DFT results

Compound & Symmetry & System & Theory & Remark & Energy of substitution [eV] \\
\hline
TiNbW4N6 & Pmm2 & P substituting for N (site 1 of 4), 1 in 12 & HSE06 & - & 2.03 \\
monoclinic V$_{2}$Cu$_{3}$O$_{8}$ & P2$_{1}$/c & Ru at the vanadium position (Ru$_{\mathrm{V}}$), 1 in 4 & PBEsol & not the ground state; doubtful & 5.16 \\
tetragonal In$_{4}$CuAg$_{3}$Te$_{8}$ & P$\bar{4}$ & Bi at the Te position (Bi$_{\mathrm{Te}}$) (next to 1 Ag, 1 Cu and 2 In), 1 in 16 & HSE06 & - & 1.62 \\
trigonal NbHf$_{4}$TiC$_{6}$ & P3m1 & vanadium at the Hf position (site 1 of 4), 1 in 16 & r²SCAN & - & 1.78 \\
rhombohedral AgNi$_{6}$S$_{8}$ & R$\bar{3}$ & Br at the S position (Br$_{\mathrm{S}}$) (next to 1 Ag and 3 Ni), 1 in 16 & PET-MAD-S 1.6 (machine-learned potential) & - & 0.21 \\
rhombohedral Ir$_{6}$Ta$_{7}$ & R$\bar{3}$m & W at the Ta position (W$_{\mathrm{Ta}}$) (15-fold site), 1 in 28 & HSE06 & - & 1.12 \\
rhombohedral AlAg$_{2}$NaF$_{6}$ & R$\bar{3}$ & Pb at the Na position (Pb$_{\mathrm{Na}}$), 1 in 4 & PET-MAD-S 1.6 (machine-learned potential) & - & 2.96 \\
trigonal MnTi$_{2}$F$_{9}$ & P$\bar{3}$m1 & O at the F position (O$_{\mathrm{F}}$) (next to 1 Mn and 1 Ti), 1 in 27 & PBEsol & - & 0.26 \\
tetragonal In$_{7}$AsSb$_{6}$ & I$\bar{4}$m2 & Hg at the In position (Hg$_{\mathrm{In}}$) (site 2 of 4), 1 in 14 & r²SCAN & - & 1.02 \\
perovskite VLaO$_{3}$ & Pnma & As at the O position (As$_{\mathrm{O}}$) (5-fold site), 1 in 24 & r²SCAN & not the ground state & 7.12 \\
A15 AuV$_{3}$ & Pm$\bar{3}$n & Pd at the Au position (Pd$_{\mathrm{Au}}$), 1 in 8 & r²SCAN & - & -0.78 \\
Hf2TiS4Se2 & P-3m1 & Bi substituting for Se, 1 in 8 & LDA & doubtful: it includes the strain energy of another functional's geometry & 2.34 \\